Simulation summary

Calculations on IrNbBa2O6 (Fm-3m) with DFT (PBEsol) yield a VRH Poisson's ratio of 0.295, a polycrystalline longitudinal sound velocity of 6.144 km s⁻¹, an isotropic aggregate V_S of 3.315 km s⁻¹ and a Debye temperature Θ_D from the average sound velocity of 467.0 K.

Calculations on Cd4Mg3Se7 (R3m) with DFT-LDA yield a conduction-band effective mass of 0.09 m_0.

With SevenNet-l3i5 (machine-learned potential), we obtain for SrZnBiF (P4/nmm) a cell volume per atom of 24 Å³/atom.

Calculations on ordered Mn8Sn0.5Ge0.5 (C2/m) (+3.6% uniaxial strain along [010]) with DFT-LDA yield a computed E_gap of 0.0 eV.

Calculations on Al3PAs2 (P-3m1) with r2SCAN meta-GGA yield a D_calc of 4.153 g/cm³, an avg. NN distance r_NN of 2.574 angstrom, a lattice constant a of 3.653 angstrom, a unit cell dimension c of 9.057 angstrom and an average distance from the Al site to its 6 nearest neighbors of 2.594 angstrom.

Calculations on CoSc2Mg (P4/mmm) with HSEsol yield a DOS near E_F (about ±0.2 eV) of 0.222 states/eV per atom, a spin polarization near E_F of 81.04 % and a maximum local spin moment of 1.671 Bohr magnetons.

With MS2, we obtain for InPd3 (Fm-3m) a cell volume per atom of 16 Å³/atom.

Calculations on InTe2 (C2/m) with PET-OMAD-S (machine-learned potential) yield a formation energy from the elements of -0.2 eV atom⁻¹.

With PET-MAD-S 1.6+D3(BJ) (machine-learned potential), we obtain for CdCaOS (P6_3mc) (+1.5% uniaxial strain along [0001]) a cell volume per atom of 19 Å³/atom.

With SevenNet-0 (machine-learned potential), we obtain for Cd4ZnS4Se (R3m) a bulk modulus of 53 GPa.

With N12-SX, we obtain for ZrIrAs (P-43m) a computed E_gap of 0.0 eV.

With r2SCAN meta-GGA, we obtain for Ga4Sb4P5As3 (Pmm2) a computed E_gap of 0.0 eV.

Calculations on Ni3Au3Co (Imm2) with r2SCAN-L yield a DOS near E_F (about ±0.2 eV) of 1.035 states/eV per atom, a spin polarization near E_F of -59.53 % and a maximum local spin moment of 1.825 Bohr magnetons.

With PET-OMat-S (machine-learned potential), we obtain for Cu3AgMo2Al2 (P4mm) an elastic stiffness c44 of 85.22 GPa, a VRH Poisson's ratio of 0.339, a polycrystalline longitudinal sound velocity of 5.305 km s⁻¹, an isotropic aggregate V_S of 2.619 km s⁻¹ and a Debye temperature Θ_D from the average sound velocity of 361.3 K.

Calculations on CdGe4Se5 (I4/mmm) with HSE06 hybrid DFT yield a formation energy from the elements of -0.2 eV atom⁻¹.

With HSEsol, we obtain for SeOCl2 (P21/m) a computed E_g^dir of 4.372 eV and a 50th-percentile optical transition energy of 8.244 eV.

With LAK, we obtain for RuCs2F6 (Fm-3m) a computed E_gap of 0.0 eV.

With DFT-LDA, we obtain for Co2YP2 (I4/mmm) a computed E_gap of 0.0 eV.

Calculations on orthorhombic SnTi3 (-1.5% biaxial strain in the (001) plane) with r2SCAN meta-GGA yield a cell volume per atom of 17 Å³/atom.

Calculations on Ga2STe2 (Imm2) (+0.75% biaxial strain in the (100) plane) with r2SCAN meta-GGA (remark: doubtful) yield a conduction-band effective mass of 0.32 m_0.

With DFT (PBEsol), we obtain for HgNa4P2 (R-3m) (-1.5% uniaxial strain along [0001]) (remark: doubtful) an average high-frequency dielectric constant of 6.105 and a static refractive index n(0) averaged over directions of 2.471.

With DFT (PBEsol), we obtain for CsCl-type InTe (at 6 GPa) a DOS near E_F (about ±0.2 eV) of 0.604 states/eV per atom and a Fermi velocity averaged over the Fermi surface of 8.718 10⁵ m/s.

Calculations on Ni2AuCuCo (P4mm) (-0.8% biaxial strain in the (001) plane) with r2SCAN meta-GGA yield a net magnetic moment μ of 0.6 Bohr magnetons per atom.

Calculations on AuBiTe (C2/c) (+2.4% biaxial strain in the (001) plane, other dimensions held) with mBEEF yield a computed E_g^dir of 0.534 eV.